Calculated properties

We ran r2SCAN meta-GGA on rhombohedral strontium sulfite [R3m] and found that its theoretical density is 3.71 g/cm^3. Measurements on SrSO3 (orthorhombic) find a density of 3.9 g/cm³.
We ran r²SCAN+U on tetragonal Mn1 O4 Ti2 [I4_1/a] and found that its theoretical density is 4.38 g/cm^3 and its energy above the convex hull of competing phases is -6 meV per atom. In the lab, Mn1 O4 Ti2 (spinel, Fd-3m) shows a density of 4.48 g/cm³ (X-ray density).
We ran r²SCAN+rVV10 on CsTcBr3 [P63/mmc] and found that its theoretical density is 5.39 g/cm^3, its energy above the convex hull of competing phases is 255 meV per atom, its cohesive energy per atom is 3.35 eV per atom and its DOS(EF) is 0.55 per eV per atom.
We ran vdW-DF-cx on tetragonal BiOI [P4/nmm] and found that its theoretical density is 8.04 g/cm^3 and its energy above the convex hull of competing phases is -64 meV per atom. When BiOI (P4/nmm) is measured, the density is 7.92 g/cm³ (tetragonal, 298 K).